DFT results

## SbInPAs (space group R3m, no. 160), at 2 GPa
r2SCAN+rVV10 results
unit-cell parameter a: 4.027 angstrom
unit-cell edge length c: 24.34 angstrom
theoretical density: 4.992 g/cm³
mean NN distance: 2.593 angstrom
smallest first-neighbour distance of indium: 2.462 angstrom
longest In bond length in the first coordination shell: 2.739 angstrom

## V₂Sn₃S₆Se₄ (space group P3m1, no. 156), +1% uniaxial strain along [11-20]
r2SCAN+D3(BJ) results
unit-cell parameter a: 3.589 angstrom
unit-cell edge length c: 29.70 angstrom
theoretical density: 4.805 g/cm³
mean NN distance: 2.487 angstrom
smallest first-neighbour distance of selenium: 2.525 angstrom
longest Se bond length in the first coordination shell: 2.684 angstrom